compound  symmetry  case  method  remark  conduction band minimum below the vacuum level [eV]
BiNbC₂  R3m  freestanding sheet, thickness 1 layer  optB88-vdW  doubtful  5.15